Q: What does r²SCAN give for CaHf2F11 (space group Ibam)?
A: The product of resistivity and electron mean free path along the least favourable axis is 119 ×10⁻¹⁶ Ω m² and the charge-current spin polarization P_j is -100 %.

Q: What does r²SCAN give for YCo6Zn6 (space group Immm)?
A: The product of resistivity and electron mean free path along the least favourable axis is 24.3 ×10⁻¹⁶ Ω m² and the charge-current spin polarization P_j is 77 %.

Task: estimate the r²SCAN result for CrZn2Al (space group P4/mmm).
Answer: product of resistivity and electron mean free path along the least favourable axis 28.3 ×10⁻¹⁶ Ω m²

Task: estimate the r²SCAN result for BaIn2Ga2 (space group I4/mmm).
Answer: product of resistivity and electron mean free path along the least favourable axis 32.2 ×10⁻¹⁶ Ω m²

Q: What does r²SCAN give for TaNi4Ga3 (space group R-3m)?
A: The product of resistivity and electron mean free path along the least favourable axis is 12.9 ×10⁻¹⁶ Ω m².

Task: estimate the r²SCAN result for WRuZn (space group P4/nmm).
Answer: product of resistivity and electron mean free path along the least favourable axis 133 ×10⁻¹⁶ Ω m²

Q: What does r²SCAN give for Rh9PdPt2 (space group P4/mmm)?
A: The product of resistivity and electron mean free path along the least favourable axis is 4.95 ×10⁻¹⁶ Ω m² and the charge-current spin polarization P_j is -10 %.

Task: estimate the r²SCAN result for BaIrO3 (space group P63/mmc).
Answer: product of resistivity and electron mean free path along the least favourable axis 92.5 ×10⁻¹⁶ Ω m²